{"formula": "β-silicon nitride", "case": "manganese substitutional on silicon, in its lowest form at each charge", "xc": "r²SCAN", "remark": "not checked against measurements", "ε(-/2-) − Ev [eV]": 2.61, "pressure coefficient of the energy separation from the VBM up to the (-1/-2) level [meV/GPa]": 25, "shift per unit pressure of the (-1/-2) trap depth measured from the conduction band edge, EC − ET [meV/GPa]": -10}
{"formula": "bare zinc-blende ZnS(110)", "xc": "r²SCAN+rVV10", "remark": "a thin slab's edges, which may be those of its other face", "E_VBM − E_vac [eV]": -6.30, "conduction band edge position with respect to the vacuum level [eV]": -3.37}